Calculated properties

With DFT-r2SCAN, we obtain for a neutral vacancy on the silver sublattice (VAg) in AgFeI4 (I-4, no. 82) (supercell of 30 atoms) (remark: not the ground state) a net spin magnetic moment per cell of 24 μ_B and a largest single-site spin moment (m_max) of 3.682 μ_B.
With PBEsol+SOC, we obtain for molybdenum substituting for mercury (MoHg) in cinnabar-type HgTe (sublattice concentration 1/12) (remark: doubtful: the moment doesn't fit the electron count, so bands are partly filled on this k-mesh) a net spin magnetic moment per cell of 2.214 μ_B, a largest single-site spin moment (m_max) of 1.799 μ_B and a magnitude of the largest atomic orbital magnetic moment of 0.015 μ_B.
With DFT-r2SCAN, we obtain for chlorine substituting for sulfur (ClS) (site 5 of 7) in Mg4Zn4S7Se (Pm, no. 6) (sublattice concentration 1/14) (remark: doubtful) a net spin magnetic moment per cell of 1 μ_B and a largest single-site spin moment (m_max) of 0.138 μ_B.
With DFT-r2SCAN, we obtain for a neutral vacancy on the oxygen sublattice (VO) (site 3 of 4) in LiFeW2O8 (C2/c, no. 15) (supercell of 48 atoms) (remark: not the ground state) a net spin magnetic moment per cell of 18 μ_B and a largest single-site spin moment (m_max) of 3.865 μ_B.